We ran RPBE-D3(0) on r2SCAN+rVV10 geometries on one Ar atom on free-standing monolayer 1H-MoS2 with one Mo vacancy (remark: r2SCAN+rVV10 missed its lab check on the few such cases measured; a lower site may be missing; partly strain, at r2SCAN+rVV10's lattice constant) and found that its through-plane migration barrier (physisorbed state → TS) is 4.55 eV.
We ran RPBE-D3(0) on r2SCAN+rVV10 geometries on one HF molecule on free-standing single-layer graphene with one N-substituted nanopore (six C atoms of one ring removed, 6 edge C → N) (remark: r2SCAN+rVV10 missed its lab check on the few such cases measured; partly strain, at r2SCAN+rVV10's lattice constant) and found that its through-plane migration barrier (physisorbed state → TS) is 0.50 eV.